First-principles data

orthorhombic BiTaW2O10 (Amm2, No. 38) by r2SCAN => Bi 6s electron count per atom (filled states) 1.8, bismuth 6s band centre (filled states only, valence band top at zero) -8.29 eV, Bi 6p electron count per atom (filled states) 1.3, bismuth 6p band centre (filled states only, valence band top at zero) -3.59 eV, Ta 5d electron count per atom (filled states) 2.3, tantalum 5d band centre (filled states only, valence band top at zero) -4.89 eV
CsLiAlSb2 (C2/m) by r2SCAN+rVV10 => average volume per atom 31 Å³/atom